Simulation summary

a-SiO₂ (4.1 Si-CH₃/nm²), Hf atom (in C12H28HfO4; bonded to 4 O, and to O of the surface) of reacted Hf(OiPr)4 (split into C9H21HfO3 (on O) and C3H7O (on Si)), adsorption density 0.34 nm⁻² by PBEsol ΔSCF on r²SCAN+rVV10 geometries (remark: its lab check passed, but had no case like this; one small patch, and a learned potential made the glass; its calibration, in a metal, may not carry over; other products may be lower; less sure for a transition metal in a compound) => core-level Hf 4f7/2 binding energy (from the vacuum level of the adsorbate-free surface, calibrated to one measured line) 20.89 eV
penetration of atomic hydrogen into the silicon-terminated (10-12) surface of TaSi₂, 9.8 at./nm² of adsorbed H (10 per simulation cell), surface-to-subsurface migration of the weakest-bound atom between its most stable sites, final depth up to 2.15 Å, others as surface spectators by rev-vdW-DF2 (remark: not checked against measurements; metastable, as a structure with another adatom moved lies lower) => overall barrier (without zero-point energy) 1.16 eV, zero-point correction to the barrier -0.03 eV, rate prefactor (300 °C) 9.4e+12 s⁻¹
ordered AlSb₀.₇₅As₀.₂₅ (P-43m), substitutional Ta impurity at the Al site, ordered alloy by HSE06 hybrid DFT => zero phonon line (electron capture at charge +1) 0.97 eV, relaxation energy (electron capture at charge +1) 0.09 eV, emission peak if radiative (electron capture at charge +1) 0.88 eV, emission width at 300 K (electron capture at charge +1) 0.16 eV
clean rutile SnO₂ (110) surface, ordered monolayer of the phosphonic acid C6H7O3P (R-PO(OH)2 → RPO3H* + H*, R = phenyl, H* on a surface anion), surface density 3.11 molecules per nm², 2 in each cell by r²SCAN+rVV10 on rev-vdW-DF2 geometries (remark: this kind of calculation missed its lab check; sensitive to the slab's thickness; such changes were mostly too negative; a proton has passed between the heads, so the equation gives their average form) => change in work function on coating (the step in the vacuum level, with no band bending) -1.83 eV
reactant complex of the gas-phase protolysis Al(CH3CH(CH3)O)(CH3)2 + N2H4 → Al(CH3CH(CH3)O)(NH2NH)(CH3) + CH4, spin-zero state by ωB97X-D3(BJ) => entropy at 298 K and 1 bar relative to the separated reactants -185.4 J/(mol K), total Hirshfeld charge on the first reactant's atoms -0.27 e
polar orthorhombic (Pca21) ZrO2 with V on 12.5% of the cation sites and N on 6.25% of the anion sites, stress-free, one quasi-random Zr28V4O60N4 cell, lowest unconstrained path found for polarization reversal in 32 formula units by r2SCAN meta-GGA (remark: not checked against measurements; the polar phase is strongly distorted; a more distorted form of the stress-free polar phase is lower; its saddle is one of uniform reversal) => switching barrier 19.2 meV per formula unit
β-Si₃N₄(0001) with surface group densities of 6.0 nm⁻² for OH and 6.0 nm⁻² for NH, etch step (*N)2Si(OH)2 + H2O(g) + H2O(g) → (*N)Si(OH)3 + *NH + H2O(g) (H2O breaking the Si-N back bond, with a second H2O as the proton's relay; once the site has reacted with 1 H2O; the site also has a dative bond to *NH2), simulation cell of 1.50 nm² by rev-vdW-DF2//r²SCAN+rVV10 (remark: not checked against measurements; the surface is metastable, as it has a lower form) => co-adsorption energy of both molecules before reaction (negative if bound) -1.21 eV
hydrogen replacing one host atom in the outermost plane of the rhodium (100) surface, vacancy formation included, H at the side of the vacancy by BEEF-vdW on rescaled rev-vdW-DF2 geometries (remark: the same calculation in rev-vdW-DF2 missed its lab check on pure metals; metastable, as the impurity lies lower away from the site) => substitution energy (H taken from gaseous ½ H2, Rh returned to solid Rh) 0.65 eV, segregation energy (from the like site 3.7 Å deep, negative if this site is favored) -1.25 eV
AlN, complex of a substitutional Sc impurity at the Al site and an Al vacancy defect, charge 0, spin 3/2, about Cs symmetry, nucleus: N with 3 Al at 1.87 to 1.89 Å, with the most spin, mean of 2 alike by HSE06 hybrid DFT => net p spin on the atom (in its PAW sphere) 0.483 electrons
aqueous Si–H oxidation of SiH₃-H with H₂SO₅ as the oxidant, one-step oxidation mechanism, with 3 additional explicit waters, etchant as a preformed complex at 1 M by LC-ωPBE-D3(BJ)/SMD//B3LYP-D4 (remark: this method missed its lab check; the change with temperature is unreliable; B3LYP-D4 and ωB97M-V disagree, so the saddle may be misplaced) => log10 of the Eyring rate per bond in s⁻¹ (80 °C, 1 mol/L of preassociated etchant) -14.0, log10 of the Eyring rate per bond in s⁻¹ (130 °C, 1 mol/L of preassociated etchant) -11.5
a-In-Zn-O (cation ratio In:Zn = 1:3), O atom (bonded to 1 In and 3 Zn; 3.69 Å from the defect) at interstitial H (charge +1; as a hydroxyl; nearest metals Zn at 2.4 Å, Zn at 2.4 Å, Zn at 2.5 Å, Zn at 2.5 Å and In at 3.0 Å) by LAK on r²SCAN geometries (remark: such values missed their lab check; a learned potential made the glass; includes a lasting rearrangement of the glass) => quadrupole coupling C_Q of ¹⁷O 1.03 MHz
In-Ga-Zn oxide (amorphous, 1:4:1 metal atomic ratio), O atom (bonded to 2 In and 2 Ga; to 2 In and 1 Ga without the defect; 3.46 Å from the defect) at an O vacancy holding two H (charge +2; as one H on metal and a hydroxyl; the missing O was bonded to 2 Ga and 1 Zn; nearest metals Ga at 1.8 Å, Ga at 1.9 Å, Zn at 2.6 Å, Ga at 2.9 Å and Ga at 3.7 Å) by LAK on r²SCAN geometries (remark: such values missed their lab check; a learned potential made the glass) => quadrupole coupling C_Q of ¹⁷O -2.00 MHz
single Bi atom adsorbed at an A-type, square-microfaceted step of Ag(111) by transition-state theory on RPBE with r²SCAN+rVV10's prefactor (remark: the same calculation in r2SCAN+rVV10 missed its lab check on barriers; the prefactor is assumed, and may be tenfold off; only a scale, as the barrier is under 3 kT) => rate per path of descending the step by exchange (25 °C) 9.1e+10 s⁻¹, rate per path of descending the step by exchange (100 °C) 1.6e+11 s⁻¹, rate per path of descending the step by exchange (250 °C) 2.9e+11 s⁻¹, rate per path of descending the step by exchange (400 °C) 4e+11 s⁻¹
first transition state of HF-induced aqueous scission of the Si-Si bond in SiF₃-SiH₂F, a silicon cluster model, 3 further explicit waters, etchant at 1 mol/L, associative path; at this point: Si-F forms, Si-O forms and H transfer by ωB97M-V/SMD//B3LYP-D4 => Si-Si Wiberg bond order (bond to the leaving group) 0.87, intrinsic atomic orbital charge on the central Si 1.61 e, intrinsic atomic orbital charge on the leaving Si 0.82 e
wurtzite ZnO (P63mc), Ag on Zn's site next to Si on Zn's site, charge +2, spin 1/2, about C1 symmetry, nucleus: Zn with 4 O at 1.96 to 1.98 Å, 3.1 Å from the atom with the most spin by HSE06 hybrid DFT (remark: the isotropic part lacks core polarization) => isotropic ⁶⁷Zn hyperfine coupling a -6.93 MHz, axial ⁶⁷Zn hyperfine coupling b (A∥ = a + 2b) -1.21 MHz
GaN, complex of a substitutional F impurity at the N site and a substitutional Mn impurity at the Ga site, spin-polarized, total moment 4 μB at charge state +2 and 5 μB at charge state +1 by DD-r²SCAN (remark: such values missed their lab check) => vertical emission energy if radiative (electron capture at charge +2) 2.04 eV, vertical photoionization energy (electron release from charge +1) 3.50 eV, vertical emission energy if radiative (hole capture at charge +1) 0.19 eV, vertical photoionization energy (hole release from charge +2) 1.65 eV